DFT results

Compound & Space group & Theory & Result \\
\hline
HgS & P42/mnm & r2SCAN+rVV10 & average QTAIM atomic volume of Hg 26.4 Å^3; average QTAIM atomic volume of S 27.3 Å^3 \\
Cu3LaZn2 & #65 & DFT-r2SCAN & average QTAIM atomic volume of La 21.7 Å^3; average QTAIM atomic volume of Cu 15.1 Å^3; average QTAIM atomic volume of Zn 15.9 Å^3 \\
Sr4CaAg & P4/mmm & DFT-r2SCAN & average QTAIM atomic volume of Sr 38.0 Å^3; average QTAIM atomic volume of Ca 66.0 Å^3; average QTAIM atomic volume of Ag 49.3 Å^3 \\
LaMgSr & #107 & DFT-r2SCAN & average QTAIM atomic volume of Sr 28.1 Å^3; average QTAIM atomic volume of La 47.2 Å^3; average QTAIM atomic volume of Mg 40.3 Å^3 \\